HSE06 predicts that V_N near the interfaces of Si3N4 on polar-terminated GaN (3.4 Å into amorphous Si3N4 from interface 1 (Ga face, (0001), of GaN), site bonded to 3 Si) (remark: one site in one model; this method missed its lab check) has a Fermi-contact term A_iso for Si-29, atom of highest spin density, q = 0 of -382.2 MHz.
HSE06 gives a Si vacancy near the interface of pseudomorphic Si0.75Ge0.25 on Si(001) (4.8 Å into the Si from interface 1, at a site bonded to 4 Si) (remark: one site in one model; this method missed its lab check) a Fermi-contact term A_iso for Si-29, atom of highest spin density, q = -1 of -364.8 MHz.
HSE06 predicts that a Si dangling bond (backed by two Si and one O) near the interface of SiO2 on Si(001) under 1.5% biaxial compression (0.8 Å from interface 2 on the Si side) (remark: one site in one model; this method missed its lab check) has a Fermi-contact term A_iso for Si-29, atom of highest spin density, q = 0 of -463.4 MHz.
HSE06 gives a Si dangling bond (backed by three C) near the interface of SiO2 on the polar faces of 4H-SiC (model 2) (0.8 Å into the 4H-SiC from interface 1, the Si face, (0001), of 4H-SiC against SiO2) (remark: one site in one model; this method missed its lab check) a Fermi-contact term A_iso for Si-29, atom of highest spin density, q = 0 of -589.7 MHz.
HSE06 predicts that near-interface oxygen vacancy in a-SiO2/a-InGaZnO4 (layer: amorphous SiO2, distance from interface 2: 5.6 Å, bonded atoms: 2 Si) (remark: one site in one model; this method missed its lab check) has a Fermi-contact term A_iso for Si-29, atom of highest spin density, q = +1 of -359.6 MHz.
HSE06 predicts that Si_2O≡Si dangling bond near the interface in Si(001)/SiO2/HfO2 (at a depth of 0.5 Å in Si, measured from interface 4 between its lower (001) face and SiO2) (remark: one site in one model; this method missed its lab check) has a Fermi-contact term A_iso for Si-29, atom of highest spin density, q = 0 of -445.8 MHz.
HSE06 gives a Ge vacancy near the interface of SiO2 on relaxed Si0.75Ge0.25(001) (Si0.75Ge0.25 side of interface 1, d = 7.9 Å, NN = 1 Ge + 3 Si) (remark: one site in one model; this method missed its lab check) a Fermi-contact term A_iso for Si-29, atom of highest spin density, q = -1 of -268.6 MHz.
HSE06 gives H_i close to the Si(001)–Si4O5N2 boundary (interface 1, 0.1 Å deep in Si, 1 bonded N neighbours when charged +1, 1 bonded Si when charged -1) (remark: one site in one model; this method missed its lab check) a Fermi-contact term A_iso for Si-29, atom of highest spin density, q = 0 of -260.6 MHz.
HSE06 predicts that an O vacancy near the interface of amorphous HfO2 on amorphous SiO2 (0.3 Å into the amorphous HfO2 from interface 1, at a site bonded to 1 Hf + 1 Si) (remark: one site in one model; this method missed its lab check) has a Fermi-contact term A_iso for Si-29, atom of highest spin density, q = +1 of -705.9 MHz.
HSE06 gives missing N atom near the interface of a Si3N4 film on Si(001) (layer: amorphous Si3N4, distance from interface 1: 2.1 Å, bonded atoms: 3 Si) (remark: one site in one model; this method missed its lab check) a Fermi-contact term A_iso for Si-29, atom of highest spin density, q = 0 of -792.7 MHz.
HSE06 gives dangling bond on a silicon atom with two Si and one O nearest neighbors, in the vicinity of the HfO2/Si(001) interface (in the silicon, 0.5 Å away from interface 1 with HfO2, top (001) face) (remark: one site in one model; this method missed its lab check) a Fermi-contact term A_iso for Si-29, atom of highest spin density, q = 0 of -468.7 MHz.
HSE06 predicts that Si interstitial near the SiO2/Si3N4 interface (6.6 Å into the amorphous Si3N4 from interface 2, bonded to 4 N at charge +4, bonded to 1 H + 2 N + 1 Si at charge -2) (remark: one site in one model; the defect moves or rebonds away from this site; this method missed its lab check) has a Fermi-contact term A_iso for Si-29, atom of highest spin density, q = +3 of -758.7 MHz.